DFT results

Compound; Space group; Theory; Result
Ca-In-Ga compound Ca3InGa3; C2/m, no. 12; r²SCAN; "average Bader volume of Ca 16.0 Å^3; average Bader volume of In 30.1 Å^3; average Bader volume of Ga 33.2 Å^3"
Yb-Ru-Al compound YbRu2Al10; Cmcm, no. 63; r²SCAN; computed E_gap 0.00 eV
Na3AuO2 (sodium gold oxide); Ibam, no. 72; r²SCAN; "c-axis electron effective mass 1.0 m_0; electron effective mass along a 1.2 m_0; electron effective mass along the b axis 2.4 m_0"
Y2ScAlO6 (yttrium scandium aluminum oxide); P2_1/c, no. 14; r²SCAN; "average Bader volume of Y 12.1 Å^3; average Bader volume of Sc 7.9 Å^3; average Bader volume of Al 3.2 Å^3; average Bader volume of O 12.8 Å^3"